Task: estimate the LDA result for Pd3AgCo10 (space group Pm, #6) (remark: doubtful: it includes the strain energy of another functional's geometry).
Answer: E_form 0.23 eV/atom